Calculated properties

At the r²SCAN level, the Li–ZnO(0001) interface shows an interface energy of -6.88 J/m².
According to r²SCAN, the Hf3Si2–CdZnTe2(001) interface has an interface energy of 0.46 J/m².
At the r²SCAN level, the Lu3Si5–Si(111) interface, with Cl segregation shows an interface energy of -0.05 J/m².
At the r²SCAN level, the Rh2Sn–Ge(111) interface shows an interface energy of 0.09 J/m².
At the r²SCAN level, the RhSb–AlGaAs2(110) interface shows an interface energy of 0.68 J/m².
At the r²SCAN level, the Zr3Cu4Si2–3C-SiC(001) interface shows an interface energy of 1.94 J/m².
At the r²SCAN level, the Zr2Cu–AlGaAs2(110) interface shows an interface energy of -0.61 J/m².
According to r²SCAN, the C49-TiSi2–Si(111) interface, with Er segregation has an interface energy of 0.90 J/m².